| crystal | case | method | remark | result |
|---|---|---|---|---|
| short-circuited metal-ferroelectric-metal capacitor of P4mm BaTiO₃(001) with RuO₂-terminated SrRuO₃(001) as the metal | 17 cation planes thick, ending in BaO, cubic perovskite SrRuO3 strained to fit the film, abrupt single-domain model, with Sr in place of all the outermost cations at its top interface, polarized away from the top interface, at the interface that the polarization points toward | r2SCAN+rVV10 | not checked against measurements | film–electrode spacing, measured from the outermost cations to the first electrode plane 1.98 Å; buckling of the interfacial electrode plane 0.04 Å; net charge of the nearer electrode half by Bader partitioning, normalised to interface area -1.79 e/nm²; Bader atomic charge averaged over the film's outermost O atoms -1.19 e; signed distance from the film's outermost cation plane to its outermost oxygen atom (outward positive) -0.10 Å |
| tetragonal (P4mm) PbTiO₃(001) sandwiched between short-circuited Pd(001) electrodes | 16 cation planes thick, ending in TiO2 below and PbO above, fcc Pd strained to fit the film, abrupt single-domain model, polarized away from the top interface, at the interface that the polarization points away from | r2SCAN+rVV10 | not checked against measurements | film–electrode spacing, measured from the outermost cations to the first electrode plane 2.53 Å; buckling of the interfacial electrode plane 0.32 Å; net charge of the nearer electrode half by Bader partitioning, normalised to interface area 0.73 e/nm²; Bader atomic charge averaged over the film's outermost O atoms -1.15 e; signed distance from the film's outermost cation plane to its outermost oxygen atom (outward positive) 0.30 Å |
| short-circuited WN/wz-Ga₀.₆₇Sc₀.₃₃N/WN heterostructure (N-terminated electrodes, all layers (0001)-oriented) | 8 cation planes thick, ordered alloy with zigzag chains of the rarer cation, NiAs-type WN strained to fit the film, abrupt single-domain model, at the interface that the polarization points toward | r2SCAN+rVV10 | not checked against measurements; an electrode reconstructed | film–electrode spacing, measured from the outermost cations to the first electrode plane 2.01 Å; buckling of the interfacial electrode plane 0.06 Å; net charge of the nearer electrode half by Bader partitioning, normalised to interface area -4.98 e/nm²; Bader atomic charge averaged over the film's outermost N atoms -1.63 e; signed distance from the film's outermost cation plane to its outermost nitrogen atom (outward positive) -0.61 Å |
| MFM capacitor of tetragonal (P4mm) KNbO₃ (001) with its Co-terminated CoAl(001) top and bottom electrodes shorted | 17 cation planes thick, ending in NbO2, CsCl-type CoAl strained to fit the film, abrupt single-domain model, at the interface that the polarization points toward | r2SCAN+rVV10 | not checked against measurements | film–electrode spacing, measured from the outermost cations to the first electrode plane 1.79 Å; buckling of the interfacial electrode plane 0.00 Å; net charge of the nearer electrode half by Bader partitioning, normalised to interface area 0.75 e/nm²; Bader atomic charge averaged over the film's outermost O atoms -1.18 e; signed distance from the film's outermost cation plane to its outermost oxygen atom (outward positive) -0.11 Å |
| Mo(110)/m-HfO₂(001) (P21/c)/Mo(110) capacitor under short-circuit boundary conditions | 8 cation planes thick, clamped to the polar phase's lattice, twofold axis a along the polar phase's long axis, bcc Mo strained to fit the film, abrupt single-domain model, at the narrower of its two interfaces | r2SCAN+rVV10 | not checked against measurements | film–electrode spacing, measured from the outermost cations to the first electrode plane 2.77 Å; buckling of the interfacial electrode plane 0.30 Å; net charge of the nearer electrode half by Bader partitioning, normalised to interface area 1.43 e/nm²; Bader atomic charge averaged over the film's outermost O atoms -1.27 e; signed distance from the film's outermost cation plane to its outermost oxygen atom (outward positive) 1.25 Å |
| a shorted capacitor of wurtzite Al0.67Sc0.33N (0001) between Zr(0001) electrodes | 8 cation planes thick, ordered alloy with zigzag chains of the rarer cation, hcp Zr strained to fit the film, single domain, at the interface that the polarization points away from | r2SCAN+rVV10 | not checked against measurements; an interface reacted | film–electrode spacing, measured from the outermost cations to the first electrode plane 2.29 Å; buckling of the interfacial electrode plane 0.10 Å; net charge of the nearer electrode half by Bader partitioning, normalised to interface area 12.93 e/nm²; Bader atomic charge averaged over the film's outermost N atoms -2.13 e; signed distance from the film's outermost cation plane to its outermost nitrogen atom (outward positive) 3.65 Å |
| a shorted capacitor of tetragonal (P4mm) PbTiO3 (001) between SrO-ended SrRuO3(001) electrodes | 17 cation planes thick, ending in TiO2, cubic perovskite SrRuO3 strained to fit the film, abrupt single-domain model, at the interface that the polarization points toward | r2SCAN+rVV10 | not checked against measurements | film–electrode spacing, measured from the outermost cations to the first electrode plane 1.93 Å; buckling of the interfacial electrode plane 0.20 Å; net charge of the nearer electrode half by Bader partitioning, normalised to interface area 0.33 e/nm²; Bader atomic charge averaged over the film's outermost O atoms -1.29 e; signed distance from the film's outermost cation plane to its outermost oxygen atom (outward positive) -0.13 Å |
| shorted capacitor of monoclinic (P21/c) Hf0.5Zr0.5O2 (001) between Ti-ended TiN(111) electrodes | 8 cation planes thick, ordered alloy, clamped to the polar phase's lattice, twofold axis a along the polar phase's long axis, rock-salt TiN strained to fit the film, abrupt single-domain model, at the narrower of its two interfaces | r2SCAN+rVV10 | not checked against measurements; the film reconstructed here | film–electrode spacing, measured from the outermost cations to the first electrode plane 2.65 Å; buckling of the interfacial electrode plane 0.15 Å; net charge of the nearer electrode half by Bader partitioning, normalised to interface area 6.01 e/nm²; Bader atomic charge averaged over the film's outermost O atoms -1.42 e; signed distance from the film's outermost cation plane to its outermost oxygen atom (outward positive) 1.47 Å |
| a shorted capacitor of monoclinic (P21/c) Hf0.5Zr0.5O2 (001) between Ru(0001) electrodes | 8 cation planes thick, ordered alloy, clamped to the polar phase's lattice, twofold axis a along the polar phase's long axis, hcp Ru strained to fit the film, abrupt single-domain model, at the wider of its two interfaces | r2SCAN+rVV10 | not checked against measurements; the electrode is strained by up to 5.9% | film–electrode spacing, measured from the outermost cations to the first electrode plane 2.79 Å; buckling of the interfacial electrode plane 0.25 Å; net charge of the nearer electrode half by Bader partitioning, normalised to interface area 0.52 e/nm²; Bader atomic charge averaged over the film's outermost O atoms -1.23 e; signed distance from the film's outermost cation plane to its outermost oxygen atom (outward positive) 1.07 Å |
| ferroelectric orthorhombic (Pca2_1) HfO₂(001) sandwiched between RhAl(110) electrodes under short-circuit conditions | 8 cation planes thick, CsCl-type RhAl strained to fit the film, abrupt single-domain model, polarization counted from cubic fluorite, at the interface that the polarization points away from | r2SCAN+rVV10 | not checked against measurements | film–electrode spacing, measured from the outermost cations to the first electrode plane 2.78 Å; buckling of the interfacial electrode plane 0.31 Å; net charge of the nearer electrode half by Bader partitioning, normalised to interface area 4.20 e/nm²; Bader atomic charge averaged over the film's outermost O atoms -1.44 e; signed distance from the film's outermost cation plane to its outermost oxygen atom (outward positive) 1.71 Å |
| PbZr₀.₅Ti₀.₅O₃(001) thin-film capacitor (polar tetragonal P4mm phase) with O-terminated RuO₂(101) electrodes at zero bias (short circuit) | 11 cation planes thick, ending in PbO, ordered alloy, rutile RuO2 strained to fit the film, single domain, at the interface that the polarization points toward | r2SCAN+rVV10 | not checked against measurements; the electrode is strained by up to 5.5%; an interface reacted; the film reconstructed here | film–electrode spacing, measured from the outermost cations to the first electrode plane 1.72 Å; buckling of the interfacial electrode plane 0.33 Å; net charge of the nearer electrode half by Bader partitioning, normalised to interface area -2.94 e/nm²; Bader atomic charge averaged over the film's outermost O atoms -1.21 e; signed distance from the film's outermost cation plane to its outermost oxygen atom (outward positive) -0.54 Å |
| MFM capacitor at 0 V (ferroelectric: Pca21 Hf₀.₅Zr₀.₅O₂ (111), both electrodes: Ni (111)) | 6 cation planes thick, ordered alloy, fcc Ni strained to fit the film, abrupt single-domain model, polarization counted from cubic fluorite, at the interface that the polarization points away from | r2SCAN+rVV10 | not checked against measurements | film–electrode spacing, measured from the outermost cations to the first electrode plane 2.71 Å; buckling of the interfacial electrode plane 0.38 Å; net charge of the nearer electrode half by Bader partitioning, normalised to interface area 1.41 e/nm²; mean magnetic moment in the electrode's first plane 0.75 μB; Bader atomic charge averaged over the film's outermost O atoms -1.26 e; signed distance from the film's outermost cation plane to its outermost oxygen atom (outward positive) 1.26 Å |
| tetragonal (P4mm) PbZr₀.₅Ti₀.₅O₃(001) sandwiched between short-circuited Al(001) electrodes | 17 cation planes thick, ending in PbO, ordered alloy, fcc Al strained to fit the film, abrupt single-domain model, at the interface that the polarization points away from | r2SCAN+rVV10 | not checked against measurements; an electrode reconstructed | film–electrode spacing, measured from the outermost cations to the first electrode plane 2.73 Å; buckling of the interfacial electrode plane 0.90 Å; net charge of the nearer electrode half by Bader partitioning, normalised to interface area 4.69 e/nm²; Bader atomic charge averaged over the film's outermost O atoms -1.51 e; signed distance from the film's outermost cation plane to its outermost oxygen atom (outward positive) 0.61 Å |
| KNbO₃(001) thin-film capacitor (polar tetragonal P4mm phase) with TiN(001) electrodes at zero bias (short circuit) | 17 cation planes thick, ending in NbO2, rock-salt TiN strained to fit the film, abrupt single-domain model, at the interface that the polarization points away from | r2SCAN+rVV10 | not checked against measurements; the electrode is strained by up to 6.0% | film–electrode spacing, measured from the outermost cations to the first electrode plane 2.36 Å; buckling of the interfacial electrode plane 0.20 Å; net charge of the nearer electrode half by Bader partitioning, normalised to interface area 1.67 e/nm²; Bader atomic charge averaged over the film's outermost O atoms -1.27 e; signed distance from the film's outermost cation plane to its outermost oxygen atom (outward positive) 0.24 Å |
| wurtzite Al₀.₈₆Sc₀.₁₄N(0001) thin-film capacitor with its top and bottom Mo(111) electrodes shorted together | 8 cation planes thick, ordered alloy with zigzag chains of the rarer cation, bcc Mo strained to fit the film, abrupt single-domain model, at the interface that the polarization points toward | r2SCAN+rVV10 | not checked against measurements; the electrode is strained by up to 5.8% | film–electrode spacing, measured from the outermost cations to the first electrode plane 2.03 Å; buckling of the interfacial electrode plane 0.39 Å; net charge of the nearer electrode half by Bader partitioning, normalised to interface area -3.07 e/nm²; Bader atomic charge averaged over the film's outermost N atoms -2.31 e; signed distance from the film's outermost cation plane to its outermost nitrogen atom (outward positive) -0.22 Å |
| ferroelectric orthorhombic (Pca2_1) ZrO₂(001) sandwiched between RhAl(110) electrodes under short-circuit conditions | 8 cation planes thick, CsCl-type RhAl strained to fit the film, abrupt single-domain model, polarization counted from cubic fluorite, at the interface that the polarization points toward | r2SCAN+rVV10 | not checked against measurements; the film reconstructed here | film–electrode spacing, measured from the outermost cations to the first electrode plane 2.55 Å; buckling of the interfacial electrode plane 0.44 Å; net charge of the nearer electrode half by Bader partitioning, normalised to interface area -0.56 e/nm²; Bader atomic charge averaged over the film's outermost O atoms -1.35 e; signed distance from the film's outermost cation plane to its outermost oxygen atom (outward positive) 0.72 Å |
| a shorted capacitor of wurtzite Al0.67Sc0.33N (0001) between B-ended TiB2(0001) electrodes | 8 cation planes thick, ordered alloy with zigzag chains of the rarer cation, AlB2-type TiB2 strained to fit the film, abrupt single-domain model, at the interface that the polarization points away from | r2SCAN+rVV10 | not checked against measurements; the electrode is strained by up to 6.8%; an electrode reconstructed | film–electrode spacing, measured from the outermost cations to the first electrode plane 2.44 Å; buckling of the interfacial electrode plane 1.00 Å; net charge of the nearer electrode half by Bader partitioning, normalised to interface area 5.10 e/nm²; Bader atomic charge averaged over the film's outermost N atoms -2.19 e; signed distance from the film's outermost cation plane to its outermost nitrogen atom (outward positive) 0.65 Å |
| a shorted capacitor of monoclinic (P21/c) HfO2 (001) between W(110) electrodes | 8 cation planes thick, clamped to the polar phase's lattice, twofold axis a along the polar phase's long axis, bcc W strained to fit the film, abrupt single-domain model, at the narrower of its two interfaces | r2SCAN+rVV10 | not checked against measurements; the film reconstructed here | film–electrode spacing, measured from the outermost cations to the first electrode plane 2.76 Å; buckling of the interfacial electrode plane 0.28 Å; net charge of the nearer electrode half by Bader partitioning, normalised to interface area 1.42 e/nm²; Bader atomic charge averaged over the film's outermost O atoms -1.27 e; signed distance from the film's outermost cation plane to its outermost oxygen atom (outward positive) 1.17 Å |
| a shorted capacitor of polar (Pca21) Hf0.5Zr0.5O2 (001) between Mo(110) electrodes | 8 cation planes thick, ordered alloy, bcc Mo strained to fit the film, abrupt single-domain model, polarization counted from cubic fluorite, with 1 O added for each outermost cation at its top interface, polarized toward the top interface, at the interface that the polarization points away from | r2SCAN+rVV10 | not checked against measurements | film–electrode spacing, measured from the outermost cations to the first electrode plane 2.79 Å; buckling of the interfacial electrode plane 0.29 Å; net charge of the nearer electrode half by Bader partitioning, normalised to interface area 3.02 e/nm²; Bader atomic charge averaged over the film's outermost O atoms -1.24 e; signed distance from the film's outermost cation plane to its outermost oxygen atom (outward positive) 1.48 Å |
| (0001)-oriented wurtzite AlN between short-circuited oxygen-terminated IrO₂(100) electrodes | 8 cation planes thick, rutile IrO2 strained to fit the film, single domain, at the interface that the polarization points toward | r2SCAN+rVV10 | not checked against measurements; an electrode reconstructed; an interface reacted | film–electrode spacing, measured from the outermost cations to the first electrode plane 1.16 Å; buckling of the interfacial electrode plane 2.51 Å; net charge of the nearer electrode half by Bader partitioning, normalised to interface area -8.35 e/nm²; Bader atomic charge averaged over the film's outermost N atoms -2.23 e; signed distance from the film's outermost cation plane to its outermost nitrogen atom (outward positive) 1.55 Å |
| (001)-oriented polar orthorhombic Hf₀.₅Zr₀.₅O₂ (space group Pca2_1) between short-circuited (111)-oriented silver electrodes | 8 cation planes thick, ordered alloy, fcc Ag strained to fit the film, abrupt single-domain model, polarization counted from cubic fluorite, at the interface that the polarization points toward | r2SCAN+rVV10 | not checked against measurements | film–electrode spacing, measured from the outermost cations to the first electrode plane 2.70 Å; buckling of the interfacial electrode plane 0.24 Å; net charge of the nearer electrode half by Bader partitioning, normalised to interface area -1.83 e/nm²; Bader atomic charge averaged over the film's outermost O atoms -1.28 e; signed distance from the film's outermost cation plane to its outermost oxygen atom (outward positive) 0.31 Å |
| (0001)-oriented wurtzite Zn₀.₆₇Mg₀.₃₃O between short-circuited tantalum-terminated TaN(111) electrodes | 8 cation planes thick, ordered alloy with zigzag chains of the rarer cation, rock-salt TaN strained to fit the film, single domain, at the interface that the polarization points away from | r2SCAN+rVV10 | not checked against measurements; an interface reacted | film–electrode spacing, measured from the outermost cations to the first electrode plane 2.44 Å; buckling of the interfacial electrode plane 0.21 Å; net charge of the nearer electrode half by Bader partitioning, normalised to interface area 7.54 e/nm²; Bader atomic charge averaged over the film's outermost O atoms -1.36 e; signed distance from the film's outermost cation plane to its outermost oxygen atom (outward positive) 1.77 Å |
| (0001)-oriented wurtzite Al₀.₆₇Sc₀.₃₃N between short-circuited titanium-terminated TiN(111) electrodes | 8 cation planes thick, ordered alloy with zigzag chains of the rarer cation, rock-salt TiN strained to fit the film, abrupt single-domain model, with 2/3 N added for each outermost cation at its top interface, polarized away from the top interface, at the interface that the polarization points toward | r2SCAN+rVV10 | not checked against measurements; the electrode is strained by up to 5.6%; an electrode reconstructed | film–electrode spacing, measured from the outermost cations to the first electrode plane 2.59 Å; buckling of the interfacial electrode plane 0.24 Å; net charge of the nearer electrode half by Bader partitioning, normalised to interface area 0.20 e/nm²; Bader atomic charge averaged over the film's outermost N atoms -2.23 e; signed distance from the film's outermost cation plane to its outermost nitrogen atom (outward positive) -0.48 Å |
| a shorted capacitor of tetragonal (P4mm) PbTiO3 (001) between Pt(001) electrodes | 17 cation planes thick, ending in PbO, fcc Pt strained to fit the film, abrupt single-domain model, with Ca in place of all the outermost cations at its top interface, polarized away from the top interface, at the interface that the polarization points toward | r2SCAN+rVV10 | not checked against measurements | film–electrode spacing, measured from the outermost cations to the first electrode plane 2.68 Å; buckling of the interfacial electrode plane 0.03 Å; net charge of the nearer electrode half by Bader partitioning, normalised to interface area -2.01 e/nm²; Bader atomic charge averaged over the film's outermost O atoms -1.16 e; signed distance from the film's outermost cation plane to its outermost oxygen atom (outward positive) -0.43 Å |
| MFM capacitor of tetragonal (P4mm) BaTiO₃ (001) with its Rh-terminated RhAl(001) top and bottom electrodes shorted | 17 cation planes thick, ending in BaO, CsCl-type RhAl strained to fit the film, abrupt single-domain model, at the interface that the polarization points toward | r2SCAN+rVV10 | not checked against measurements; the electrode is strained by up to 5.7% | film–electrode spacing, measured from the outermost cations to the first electrode plane 3.02 Å; buckling of the interfacial electrode plane 0.05 Å; net charge of the nearer electrode half by Bader partitioning, normalised to interface area -1.63 e/nm²; Bader atomic charge averaged over the film's outermost O atoms -1.23 e; signed distance from the film's outermost cation plane to its outermost oxygen atom (outward positive) -0.13 Å |
| (001)-oriented polar orthorhombic HfO₂ (space group Pca2_1) between short-circuited (0001)-oriented ruthenium electrodes | 8 cation planes thick, hcp Ru strained to fit the film, abrupt single-domain model, polarization counted from cubic fluorite, at the interface that the polarization points toward | r2SCAN+rVV10 | not checked against measurements; the electrode is strained by up to 6.4% | film–electrode spacing, measured from the outermost cations to the first electrode plane 2.54 Å; buckling of the interfacial electrode plane 0.31 Å; net charge of the nearer electrode half by Bader partitioning, normalised to interface area -1.45 e/nm²; Bader atomic charge averaged over the film's outermost O atoms -1.24 e; signed distance from the film's outermost cation plane to its outermost oxygen atom (outward positive) 0.47 Å |
| a shorted capacitor of wurtzite Al0.67Sc0.33N (0001) between Ta-ended TaN(111) electrodes | 8 cation planes thick, ordered alloy with zigzag chains of the rarer cation, rock-salt TaN strained to fit the film, abrupt single-domain model, at the interface that the polarization points away from | r2SCAN+rVV10 | not checked against measurements; the electrode is strained by up to 5.4% | film–electrode spacing, measured from the outermost cations to the first electrode plane 2.53 Å; buckling of the interfacial electrode plane 0.03 Å; net charge of the nearer electrode half by Bader partitioning, normalised to interface area 3.77 e/nm²; Bader atomic charge averaged over the film's outermost N atoms -2.09 e; signed distance from the film's outermost cation plane to its outermost nitrogen atom (outward positive) 0.53 Å |
| wurtzite Al₀.₆₇Sc₀.₃₃N(0001) thin-film capacitor with its top and bottom Al(111) electrodes shorted together | 8 cation planes thick, ordered alloy with zigzag chains of the rarer cation, fcc Al strained to fit the film, abrupt single-domain model, with 1 N removed and 1 O added for each outermost cation at its top interface, polarized toward the top interface, at the interface that the polarization points away from | r2SCAN+rVV10 | not checked against measurements; an electrode reconstructed | film–electrode spacing, measured from the outermost cations to the first electrode plane 2.56 Å; buckling of the interfacial electrode plane 0.89 Å; net charge of the nearer electrode half by Bader partitioning, normalised to interface area 5.21 e/nm²; Bader atomic charge averaged over the film's outermost N atoms -2.29 e; signed distance from the film's outermost cation plane to its outermost nitrogen atom (outward positive) 0.54 Å |
| tetragonal (P4mm) BaTiO₃(001) sandwiched between short-circuited Pt(001) electrodes | 9 cation planes thick, ending in BaO, fcc Pt strained to fit the film, abrupt single-domain model, at the interface that the polarization points away from | r2SCAN+rVV10 | not checked against measurements | film–electrode spacing, measured from the outermost cations to the first electrode plane 2.68 Å; buckling of the interfacial electrode plane 0.44 Å; net charge of the nearer electrode half by Bader partitioning, normalised to interface area 0.03 e/nm²; Bader atomic charge averaged over the film's outermost O atoms -1.17 e; signed distance from the film's outermost cation plane to its outermost oxygen atom (outward positive) 0.38 Å |
| a shorted capacitor of tetragonal (P4mm) PbTiO3 (001) between Ir-ended IrAl(001) electrodes | 16 cation planes thick, ending in TiO2 below and PbO above, CsCl-type IrAl strained to fit the film, abrupt single-domain model, polarized away from the top interface, at the interface that the polarization points away from | r2SCAN+rVV10 | not checked against measurements; the electrode is strained by up to 8.3% | film–electrode spacing, measured from the outermost cations to the first electrode plane 2.57 Å; buckling of the interfacial electrode plane 0.21 Å; net charge of the nearer electrode half by Bader partitioning, normalised to interface area 1.22 e/nm²; Bader atomic charge averaged over the film's outermost O atoms -1.09 e; signed distance from the film's outermost cation plane to its outermost oxygen atom (outward positive) 0.49 Å |
| a shorted capacitor of wurtzite GaN (0001) between Ni(111) electrodes | 8 cation planes thick, fcc Ni strained to fit the film, abrupt single-domain model, at the interface that the polarization points away from | r2SCAN+rVV10 | not checked against measurements | film–electrode spacing, measured from the outermost cations to the first electrode plane 2.49 Å; buckling of the interfacial electrode plane 0.07 Å; net charge of the nearer electrode half by Bader partitioning, normalised to interface area 3.52 e/nm²; mean magnetic moment in the electrode's first plane 0.78 μB; Bader atomic charge averaged over the film's outermost N atoms -1.50 e; signed distance from the film's outermost cation plane to its outermost nitrogen atom (outward positive) 0.71 Å |
| WN/o-Hf₀.₅Zr₀.₅O₂/WN stack in short circuit ((001)-oriented Pca2_1 film, W-terminated (0001) electrodes) | 8 cation planes thick, ordered alloy, NiAs-type WN strained to fit the film, abrupt single-domain model, polarization counted from cubic fluorite, at the interface that the polarization points away from | r2SCAN+rVV10 | not checked against measurements; the electrode is strained by up to 7.2% | film–electrode spacing, measured from the outermost cations to the first electrode plane 2.90 Å; buckling of the interfacial electrode plane 0.16 Å; net charge of the nearer electrode half by Bader partitioning, normalised to interface area 2.53 e/nm²; Bader atomic charge averaged over the film's outermost O atoms -1.24 e; signed distance from the film's outermost cation plane to its outermost oxygen atom (outward positive) 1.22 Å |